| Compound | Space group | Case | Functional | Remark | Result |
|---|---|---|---|---|---|
| HfZr3Sb2P2 | P3m1 | S substituting for P (next to 3 Hf and 3 Zr), 1 in 8 | hybrid DFT (HSE06) | - | density of states within about 0.4 eV of the Fermi level 0.213 states/eV per atom |
| Ca-Ga compound Ca₅Ga₃ | Fmmm | neutral Ca-on-Ga antisite defect (site 2 of 3), 32-atom simulation cell | DFT (PBEsol) | doubtful: the average over energy may be far from the value at the Fermi level itself, and can even change the other way | density of states within about 0.4 eV of the Fermi level 0.828 states/eV per atom |
| In₂SbSe | P4/mmm | - | DFT (r2SCAN) | - | density of states within about 0.4 eV of the Fermi level 0.302 states/eV per atom |
| Y-Ag-In compound Y₅AgIn₄ | P4/mmm | - | DFT (r2SCAN) | - | density of states within about 0.4 eV of the Fermi level 0.625 states/eV per atom |
| 4Hb-tantalum disulphide | P6₃/mmc | Nb at the Ta position (site 1 of 2), 1 in every 12 substituted | DFT (r2SCAN) | - | density of states within about 0.4 eV of the Fermi level 0.514 states/eV per atom |
| titanium tin tantalum sulfide (TiSn₂TaS₈) | P2/m | - | r2SCAN+D3(BJ) | - | density of states within about 0.4 eV of the Fermi level 0.227 states/eV per atom |
| SrCu | P63/mmc | Pd substituting for Cu (site 2 of 2), 1 in 16 | hybrid DFT (HSE06) | - | density of states within about 0.4 eV of the Fermi level 0.474 states/eV per atom |
| Y-Ir-Ni compound Y₂IrNi₃ | R3̄m | neutral Ni-on-Y antisite defect, 24-atom simulation cell | DFT (PBEsol) | - | density of states within about 0.4 eV of the Fermi level 0.890 states/eV per atom |
| lanthanum nickel copper silicide (La₂NiCu₃Si₄) | P4̄m2 | - | DFT (r2SCAN) | - | density of states within about 0.4 eV of the Fermi level 0.356 states/eV per atom |
| ZrTi3Fe4H4 | Fmm2 | - | DFT (r2SCAN) | doubtful: the cells may be in different spin or electronic states, so their differences needn't come from the stated change | density of states within about 0.4 eV of the Fermi level 0.559 states/eV per atom; shear modulus (Hill average) 83.29 GPa; Young's modulus (Hill average) 217.6 GPa; energy of mixing from TiFeH and ZrFeH in the Pmma structure 54.67 meV/atom |
| Ca-Cu-Al compound Ca₄Cu₃Al | Pmm2 | Ag at the Cu position (site 1 of 3), 1 in every 12 substituted | rev-vdW-DF2 | - | density of states within about 0.4 eV of the Fermi level 0.658 states/eV per atom |
| Pd-Fe-Ni compound PdFe₄Ni₂ | P1̄ | - | DFT (PBEsol) | - | density of states within about 0.4 eV of the Fermi level 1.004 states/eV per atom; spin polarisation near the Fermi level -43.87 %; largest spin moment on one atom 2.664 μB |
| BaSi2 | P6/mmm | - | WC | - | density of states within about 0.4 eV of the Fermi level 0.544 states/eV per atom |
| Rh6BSn4 | P63/mmc | neutral Rh vacancy, 44-atom cell | hybrid DFT (HSE06) | - | density of states within about 0.4 eV of the Fermi level 0.210 states/eV per atom |
| Pd₁₀Sn₂TeSe₃ | Amm2 | - | r2SCAN+D3(BJ) | - | density of states within about 0.4 eV of the Fermi level 0.422 states/eV per atom; energy of mixing from Pd5SnTe2 and Pd5SnSe2 in the I4/mmm structure -0.454 meV/atom |
| Mg-Y-Ir-Zn compound Mg₃Y₃Ir₂Zn | P31m | neutral interstitial Zn, 27-atom simulation cell | DFT (r2SCAN) | - | density of states within about 0.4 eV of the Fermi level 0.593 states/eV per atom |